MoPt2Se5Te (Cm); MS-B86bl (remark: doubtful: it includes the strain energy of another functional's geometry); ΔH$_{f}$ -0.25 eV/atom
Sc2HfZr3Zn6 (I4mm); PET-MAD-S 1.6 (machine-learned potential); ΔH$_{f}$ -0.34 eV/atom
InGaSe$_{3}$ (Cc); SCAN (remark: doubtful: it includes the strain energy of another functional's geometry); ΔH$_{f}$ -0.62 eV/atom
Hf$_{2}$Zr$_{2}$Zn$_{2}$In$_{5}$ (Pm); PET-OMat-S (machine-learned potential); ΔH$_{f}$ -0.23 eV/atom
Ca$_{6}$Si$_{2}$NF (Fm$\bar{3}$m); PET-MAD-S 1.6 (machine-learned potential); ΔH$_{f}$ -1.24 eV/atom
SrAgGe$_{3}$ (I4mm); r2SCAN meta-GGA; ΔH$_{f}$ -0.28 eV/atom
BaCu$_{2}$SnS$_{4}$ (P3$_{1}$21); HSE06 hybrid DFT (remark: doubtful: it includes the strain energy of another functional's geometry); ΔH$_{f}$ -0.95 eV/atom
HfTi$_{2}$Se (Cmcm); rev-vdW-DF2 (remark: doubtful: it includes the strain energy of another functional's geometry); ΔH$_{f}$ -0.67 eV/atom
thortveitite-type In$_{2}$Ge$_{2}$O$_{7}$ (C2/m); HSE06 hybrid DFT; ΔH$_{f}$ -1.75 eV/atom
Cu$_{4}$C$_{4}$N$_{4}$Se$_{3}$S (R3m); DFT-LDA (remark: doubtful: it includes the strain energy of another functional's geometry); ΔH$_{f}$ 0.26 eV/atom
SrMgAg$_{2}$In$_{2}$ (P$\bar{3}$m1); HSE06 hybrid DFT (remark: doubtful: it includes the strain energy of another functional's geometry); ΔH$_{f}$ -0.29 eV/atom
InSb5Te9 (Cm); r2SCAN+D3(BJ); ΔH$_{f}$ -0.17 eV/atom
NbCoGe (Pnma); DFT (PBEsol); ΔH$_{f}$ -0.55 eV/atom
In$_{4}$GeS$_{3}$ (Pmmn); vdW-DF3-opt2 (remark: doubtful: it includes the strain energy of another functional's geometry); ΔH$_{f}$ -0.37 eV/atom
Zr$_{8}$Pt$_{2}$InGa$_{5}$ (I4/mmm); DFT (PBEsol); ΔH$_{f}$ -0.65 eV/atom
Cd$_{4}$ZnSeTe$_{4}$ (Cm); DFT (PBEsol); ΔH$_{f}$ -0.42 eV/atom